Computed values

Compound; Symmetry; System; Method; Result; experiment
Ge3 Si1; C2/m; -; DFT (LDA); "cell parameter a 13.04 Å; b lattice parameter 3.933 Å; c 6.806 Å; calculated density 4.754 g/cm^3; avg. NN distance rNN 2.391 Å; angle β between the conventional lattice vectors a and c 100.1 degrees"; -
Sb2Te3; R-3m; +0.75% uniaxial strain along [11-20]; DFT (LDA); computed energy gap 0.00 eV; unstrained Sb2Te3 (R-3m): band gap = 0.3 eV (300 K)